Calculated properties

We ran LAK on r²SCAN geometries on an O atom (bonded to 1 In and 3 Zn; to 1 In and 2 Zn without the defect; 2.99 Å from the defect) at an O vacancy holding two H (charge +2; as one H on metal and a hydroxyl; the missing O was bonded to 1 Ga and 3 Zn; nearest metals Zn at 1.9 Å, Zn at 2.0 Å, Zn at 2.3 Å, Ga at 3.1 Å and Zn at 3.4 Å) in In-Ga-Zn oxide (amorphous, 2:1:3 metal atomic ratio) (remark: such values missed their lab check; a learned potential made the glass) and found that its ¹⁷O NMR quadrupolar coupling parameter C_Q is 3.50 MHz. We ran optB88-vdW on rev-vdW-DF2 geometries on an ordered monolayer of the carboxylic acid C5H10O2 (R-COOH → RCOO* + ½ H2, R = butyl) on clean β-Mo2N-structure W2N(001), tetragonal phase (3.64 molecules per nm², 2 per cell) (remark: this kind of calculation missed its lab check; such changes were mostly too negative; noisy by about 0.05 eV) and found that its Φ_coated − Φ_uncoated is -1.41 eV. We ran PBEsol + Landauer transport on zinc at the Σ11 [1-10](113) symmetrical tilt grain boundary in body-centered cubic molybdenum (substituting for Mo, 1.01 solute atoms per nm²) (remark: the same calculation in r2SCAN missed its lab check on pure metals' clean boundaries; may not be converged) and found that its impurity-induced excess boundary resistance (resistance × area) is 0.033 fΩ m², its resistance–area product (RA) is 0.850 fΩ m², its mean electron reflection probability is 51.7 % and its Landauer conductance per unit cross-sectional area is 0.6087 ×10¹⁵ S/m². When B on C's site at the Si core of the 90° Shockley partial in carborundum (SiC) (F-43m) (Burgers vector 1/6⟨112⟩, line along ⟨110⟩, glide plane (111), core structure: glide set, with the double-period reconstruction, one defect per 12.3 Å of line) is calculated with r²SCAN (remark: this method missed its lab check in Si), the binding energy to the dislocation (positive = attractive) for a mid-gap Fermi level, charge state +1 at the core and -1 in the bulk is 1.53 eV, the binding energy to the dislocation in charge state +1 (positive = attractive) is 2.81 eV, the binding energy to the dislocation in charge state 0 (positive = attractive) is 1.56 eV and the binding energy to the dislocation in charge state -1 (positive = attractive) is 1.02 eV. When the reaction Ni(iPr-amd)2* → Ni(iPr-amd)* + iPr-amd* on Al-terminated NiAl(100) (iPr-amd: N,N'-diisopropylacetamidinate) is calculated with harmonic transition-state theory on optB88-vdW//rev-vdW-DF2 (remark: the same calculation in rev-vdW-DF2 missed its lab check on barriers; an adsorbed state has a lower form, perhaps behind a barrier; the path may rise further; only an estimate, as no saddle converged), the log10(kf/s⁻¹) at 200 °C is 8.1, the log10(kf/s⁻¹) at 300 °C is 8.8 and the log10(kf/s⁻¹) at 400 °C is 9.3. When a Ga atom (bonded to 4 O; 3.66 Å from the defect) at an O vacancy (charge +2; the missing O was bonded to 1 In and 2 Ga; nearest metals Ga at 2.1 Å, Ga at 2.2 Å, In at 2.3 Å, Ga at 3.2 Å and In at 3.5 Å) in indium gallium oxide (amorphous, 2 In per 1 Ga) is calculated with r²SCAN (remark: not checked against measurements; a learned potential made the glass; without the cell's charged background, about 0.2 eV higher per unit of positive charge; with the core hole its sign may differ), the initial-state gallium 1s core-electron binding energy minus its mean value in the film without defects is 0.36 eV and the Ga 1s binding energy shift without final-state effects, relative to the same atom in the absence of the defect is -0.03 eV. We ran r²SCAN+rVV10 on the removal of one surface atom as Ga(g) on initially bare GaAs(110), after adsorbing 8.9 O per nm² (1.35 nm² cell) (remark: not checked against measurements; a rebuilt layer, which a real surface needn't reach; an upper bound) and found that its energy required for removal at the least strongly held site found, any ligands being taken from the surface is 5.55 eV. We ran RPBE on r²SCAN+rVV10 geometries on the Pt(111)/w-AlN(0001)/Pt(111) capacitor in short circuit (8 cation planes thick, fcc Pt strained to fit the film, single domain, with 1/3 F added for each outermost cation at its top interface, at the top electrode) (remark: the same calculation in r2SCAN+rVV10 missed its lab check; an electrode reconstructed; an interface reacted; includes any change in the interface's bonding) and found that its change in electron Schottky barrier height on polarization reversal (P away from minus toward the electrode) is 0.17 eV. We ran rev-vdW-DF2 on the band of the O-H stretch of hydrogen-bonded OH bonded to two Al (the higher in wavenumber of 2 such; one mode per cell) at the reacting site after the step O-H* + SiPh(OMe)3 → O-SiPh(OMe)2* + MeOH on hydroxylated (0001) surface of α-Al2O3 at a bridging OH coverage of 15.3 nm⁻² (1.4 nm² cell) (remark: not checked against measurements; the product may have lower forms) and found that its infrared band strength per cell for out-of-plane polarisation is 90 km/mol. When an O atom (neighbours In at 2.14 Å (which has 5 O), In at 2.15 Å (3 O), Zn at 2.19 Å (5 O), In at 2.34 Å (6 O); 3.02 Å from the defect) at an O vacancy holding one H (charge 0; as H on metal; the missing O was bonded to 4 In; nearest metals In at 1.8 Å, In at 2.4 Å, In at 2.7 Å, In at 2.7 Å and Zn at 3.4 Å) in indium zinc oxide (amorphous, 5 In per 1 Zn) is calculated with r²SCAN (remark: a learned potential made the glass; it may ionize in a larger cell; this form is never the stable one in HSE06), the atomic s spin population ρs in the PAW sphere is 0.004 electrons and the p-orbital spin population in the atom's PAW sphere is 0.042 electrons. We ran HSE on an N dangling bond (backed by two Si) with Se in place of the N near the interface of nitrided SiO2 on Si0.75Ge0.25(110) strained to Si (0.2 Å into the Si0.75Ge0.25 from interface 2) (remark: one site in one model) and found that its net spin polarization N↑ − N↓ in charge state 0 is 0.00 μ_B, its shortest bond distance from the Se atom, to a neighbouring Si, charge state 0 is 2.213 Å and its q_IAO(Se), charge state 0 is -0.30 e. We ran ωB97M-V/SMD//B3LYP-D4 on the aqueous cleavage of the Si-O bond of Si(OH)3-OB(OH)3⁻ (a cluster model of borosilicate glass) by water (helped by NH3) (3 further explicit waters, etchant at 1 mol/L, associative path) (remark: this method missed its lab check) and found that its free energy of activation ΔG_act (25 °C, max. rise from reactants or any prior minimum) is 64.6 kJ mol⁻¹, its log10(k_Eyring/s⁻¹) per bond at 25 °C with 1 mol/L etchant is 1.5 and its common logarithm of the per-bond second-order rate constant k2 in L mol⁻¹ s⁻¹ (Eyring theory, 25 °C, infinite dilution) is 1.5. We ran PBEsol on r²SCAN geometries on Ta substituting for Ir in iridium monosilicide (IrSi) (Pnma) (remark: not checked against measurements) and found that its solution energy of Ta relative to bulk Ta and bulk Ir is 0.83 eV. When gaseous VO(OMe)3 (name: trimethoxooxovanadium) is calculated with G0W0@ωB97X-D3(BJ)//ωB97X-D3(BJ) (remark: not checked against measurements), the BE of occupied level 1 (levels counted from the highest, degeneracies grouped) is 10.2 eV, the BE of occupied level 2 (levels counted from the highest, degeneracies grouped) is 10.8 eV, the BE of occupied level 3 (levels counted from the highest, degeneracies grouped) is 11.3 eV, the BE of occupied level 4 (levels counted from the highest, degeneracies grouped) is 11.9 eV, the BE of occupied level 5 (levels counted from the highest, degeneracies grouped) is 12.5 eV and the BE of occupied level 6 (levels counted from the highest, degeneracies grouped) is 13.3 eV. We ran optB88-vdW//rev-vdW-DF2 on the formation of NH2NH* and H* from N2H4* on the Ir(211) slab with EtCp preadsorbed at a surface density of 1.6 nm⁻² (1.82 nm² cell) (remark: the same calculation in rev-vdW-DF2 missed its lab check on clean surfaces' barriers; any barrier to entering the layer is left out) and found that its transition-state energy relative to the gas-phase reactant is -0.98 eV. We ran HSE on W substituting for Hf neighboring an O vacancy in m-hafnium(IV) oxide (charge -2, spin 1, on the O site with 3 Hf at a mean 2.08 Å, about C1 symmetry, nucleus: Hf with 7 O at 2.04 to 2.25 Å, 3.83 Å from the atom with the most spin) (remark: the ground state is unsure) and found that its Voronoi spin population of the atom is 0.005 electrons and its d-projected spin magnetization within the atom's PAW sphere is 0.004 electrons. We ran LAK on r²SCAN geometries on an In atom (bonded to 4 O and 1 H; to 6 O without the defect; 2.04 Å from the defect) at an O vacancy holding one H (charge +1; as H on metal; the missing O was bonded to 4 In; nearest metals In at 2.1 Å, In at 2.3 Å, In at 2.3 Å, In at 2.5 Å and In at 3.1 Å) in amorphous In-Ga-Zn oxide (In:Ga:Zn = 3:1:1) (remark: such values missed their lab check, which had only other elements; a learned potential made the glass) and found that its C_Q (e²qQ/h) of ¹¹⁵In is -156 MHz. We ran r²SCAN+rVV10 + transition-state theory with a kT/h prefactor on an O vacancy near the SiO2/polar-GaN interfaces (1.1 Å into the amorphous SiO2 from interface 2, the N face, (000-1), of GaN against SiO2, total charge 0, reaction: Si-Si + a free H atom → Si• + H-Si, or a bridge of H) (remark: one path at one site in one model; not checked against measurements) and found that its log10 of the ZPE-corrected forward rate constant in s⁻¹ at 125 °C is 5.3, its log10 of the ZPE-corrected forward rate constant in s⁻¹ at 400 °C is 8.6, its zero-point-corrected log10 of the reverse reaction rate in s⁻¹ at 125 °C is -6.7 and its zero-point-corrected log10 of the reverse reaction rate in s⁻¹ at 400 °C is 1.5. When Mg substituting for Zr neighboring N substituting for O in m-zirconium(IV) oxide (charge 0, spin 1/2, on the O site with 3 Zr at a mean 2.09 Å, about C1 symmetry, nucleus: Zr with 6 O at 2.11 to 2.22 Å and 1 N at 2.24 Å, 2.24 Å from the atom with the most spin) is calculated with HSE (remark: the isotropic part is numerically unsure by about 3 MHz; the isotropic part lacks core polarization), the isotropic ⁹¹Zr HFCC is 15.1 MHz. We ran LC-ωPBE-D3(BJ)/SMD//B3LYP-D4 on the aqueous cleavage of the Si-O bond of Si(CH3)2-O in the ring Si(CH3)2O(SiH2O)3 (a cluster model of a low-k organosilicate) by water (3 further explicit waters, in pure water, an alternative to the lowest path found, associative path) (remark: this method missed its lab check) and found that its free energy of activation ΔG_act (25 °C, max. rise from reactants or any prior minimum) is 138.6 kJ mol⁻¹. When a Zn atom (bonded to 4 O; 1.76 Å from the defect) at an O vacancy (charge +2; the missing O was bonded to 2 In and 2 Zn; nearest metals Zn at 1.8 Å, Zn at 2.0 Å, In at 2.4 Å, In at 2.4 Å and Ga at 3.1 Å) in In-Ga-Zn oxide (amorphous, 5:1:3 metal atomic ratio) is calculated with r²SCAN (remark: such values missed their lab check; a learned potential made the glass; includes a lasting rearrangement of the glass), the electric quadrupole interaction constant C_Q(⁶⁷Zn) is -22.8 MHz and the EFG asymmetry parameter η is 0.83. We ran harmonic transition-state theory on r²SCAN+rVV10//rev-vdW-DF2 on HI_ads → H_ads + I_ads on CoSi2(111), Si-terminated (remark: the same calculation in rev-vdW-DF2 missed its lab check on barriers; probably too high; no saddle, as the path falls straight to the products) and found that its log10(kf/s⁻¹) at 200 °C is 13.0, its log10(kf/s⁻¹) at 300 °C is 13.1, its log10(kf/s⁻¹) at 400 °C is 13.1, its 300 °C reverse rate constant per site at unit coverages, log10(k/s⁻¹) is -1.5 and its common logarithm of the reaction probability per molecule striking the surface from the gas at 300 °C is -0.1. When rutile GeO2 (P42/mnm) doped with W on 2.08% of the Ge sites (7.5×10²⁰ cm⁻³) (periodic array of neutral dopants, at the undoped r2SCAN lattice, site symmetry mmm, no spin-orbit coupling) is calculated with LAK on r²SCAN geometries (remark: the same calculation in HSE06 missed its lab check; another form is close in energy, and other methods may prefer it; other states lie between the host-like edges), the calculated change in Eg with doping (host-like valence edge to host-like conduction edge) is 0.100 eV. We ran RPBE//rev-vdW-DF2 on the reaction Cu(dmap)2* → Cu(dmap)* + dmap* on Al-terminated θ-CuAl2(001) precovered with 2.7 CH3CH(CH2)CH3 per nm² (1.83 nm² cell, dmap: 1-dimethylamino-2-propoxide) (remark: the surface itself rearranges; the layer rearranges into a higher form than its reference, and a lower one may exist; the search may have missed a lower arrangement of the layer; it binds differently on the clean surface; the clean surface's value is doubtful; the top lies below the separated reactants or products) and found that its transition-state destabilization relative to the clean surface, both energies referenced to the gas (positive = less stable) is 2.59 eV. We ran B3LYP-D4/C-PCM on the third transition state in the aqueous cleavage of the Si-H bond of SiH3-H by OH⁻ with N(CH3)4⁺ (3 further explicit waters, etchant at 1 mol/L, its parts already together, associative path; at this point: H transfer) and found that its r(Si–H_leaving) is 3.424 Å and its modulus of the imaginary frequency ωi is 624 cm⁻¹. We ran LAK on r²SCAN geometries on an O atom (bonded to 3 Ga at 1.82 to 2.01 Å) in a-InGaZnO4 obtained at a quenching rate of 3 K ps⁻¹ (defect-free, quenched sample 6) (remark: such values missed their lab check; a learned potential made the glass) and found that its ¹⁷O NMR quadrupolar coupling parameter C_Q is 4.47 MHz. We ran LAK on r²SCAN+rVV10 geometries on 2H-stacked MoS2 (P63/mmc) in which chlorine substitutes for 1% of the sulfur atoms (impurity density 3.7×10²⁰ cm⁻³) (bulk layered crystal, periodic array of neutral dopants, at the undoped r2SCAN+rVV10 lattice, site symmetry m, no spin-orbit coupling) (remark: not checked against measurements; another form is close in energy, and other methods may prefer it) and found that its electron–dopant coupling strength (RMS matrix element × cell volume, Δk = 0.79 Å⁻¹, 0.01 eV from the CB edge) is 45 eV Å³. We ran RPBE on diffusion of F along the (10-12)[1-210] symmetric tilt GB in hcp Ru (remark: the same calculation in r2SCAN missed its lab check) and found that its ΔE_seg (reference: most stable solute site in bulk Ru, negative = segregation favored) is -1.03 eV. When the band of the antisymmetric C-H stretch of CH2 bonded to C and Ru (2 modes per cell) at the reacting site after the step Ru(dmbd)(CO)3 → Ru(dmbd)(CO)2* + CO (dmbd = 2,3-dimethylbutadiene) on β-Si3N4(0001) surface terminated with 6.0 NH2 and 6.0 NH per nm² (1.5 nm² cell) is calculated with rev-vdW-DF2 (remark: such values missed their lab check in r2SCAN+rVV10; the product may have lower forms), the harmonic band position averaged over modes with intensities as weights is 3095 cm⁻¹. When the reaction Si-CH3 + H2S → Si-SH + CH4 of one molecule with one Si-CH3 bond in low-k organosilicate glass (SiCOH) with a 1:3 CH3:Si ratio (Si30C10O55H30 supercell) (at one 1.84 Å bond picked as typical, with the attacked Si bonded to 3 O and 1 C, and the leaving C to 3 H and 1 Si at angles of 110°, 111° and 111° to the bond) is calculated with transition-state theory on r²SCAN+rVV10 (remark: not checked against measurements; the glass is a bond-switching model; may be several orders of magnitude too high; the saddle has a second imaginary mode; no tunnelling or back reaction), the log10 of the first-order rate constant in s⁻¹ at 25 °C for a molecule adjacent to the bond is -35.6 and the decadic logarithm of the rate in s⁻¹, normalised per bond, with the dissolved molecules in equilibrium with 1 bar of gas at 25 °C is -36.5. We ran r²SCAN+rVV10 on an antipolar o-Hf0.5Zr0.5O2 (001) film (Pbca, freestanding, 6 cation layers thick) (indexed on a 10.0 × 5.2 × 5.1 Å cell, Hf and Zr in alternate planes, bare, doped with 1 La for Hf and 1 interstitial H per 53 Å² cell, dopants in the second cation layer) (remark: not checked against measurements; the k-mesh can miss a band edge) and found that its ionization energy of the surface near the dopants is 7.03 eV, its IE (face away from the dopants) is 7.08 eV, its surface electron affinity on the side of the slab closer to the dopants is 3.05 eV, its electron affinity (E_vac − EC), far face is 3.10 eV and its calculated E_gap (counting any surface states) is 3.98 eV. When an O atom (of a hydroxyl; neighbours Zn at 1.96 Å (which has 4 O), Zn at 2.02 Å (4 O), Zn at 2.27 Å (4 O); H at 0.990 Å; 0.99 Å from the defect) at interstitial H (charge +1; as a hydroxyl; nearest metals Zn at 2.3 Å, Zn at 2.5 Å, Ga at 2.6 Å, Zn at 2.8 Å and Ga at 2.9 Å) in gallium zinc oxide (amorphous, 1 Ga per 2 Zn) is calculated with HSE06 ΔSCF on r²SCAN geometries (remark: a learned potential made the glass; includes a lasting rearrangement of the glass; without the cell's charged background, about 0.2 eV higher per unit of positive charge), the EB(O 1s) − ⟨EB(O 1s, defect-free film)⟩ is 0.94 eV.